First-principles data

At the harmonic transition-state theory on rev-vdW-DF2 level, the reaction SiH3* → SiH2* + H* on Ru/Si-terminated CsCl-type RuSi(110) precovered with 14.4 Si per nm² (0.97 nm² cell) (remark: this method missed its lab check on clean surfaces' barriers; the surface itself rearranges; the barrier may be too high, as the path starts above the reactants' lowest state) shows a decadic logarithm of the forward rate coefficient in s⁻¹ at 200 °C of 2.9, a decadic logarithm of the forward rate coefficient in s⁻¹ at 300 °C of 4.5, a decadic logarithm of the forward rate coefficient in s⁻¹ at 400 °C of 5.5 and a log10(k_rev/s⁻¹) at 300 °C, per site at unit coverages of 4.9.
At the harmonic transition-state theory on RPBE//rev-vdW-DF2 level, the reaction chd* → cyclo[CH2CHCHCHCHCH]* + H* on Mo(110) precovered with 1.1 PhMe per nm² (1.75 nm² cell, chd: 1,3-cyclohexadiene) (remark: may be too fast, as any rise to the separated fragments isn't counted) shows a decadic logarithm of the forward rate coefficient in s⁻¹ at 200 °C of 12.8, a decadic logarithm of the forward rate coefficient in s⁻¹ at 300 °C of 12.9 and a decadic logarithm of the forward rate coefficient in s⁻¹ at 400 °C of 13.0.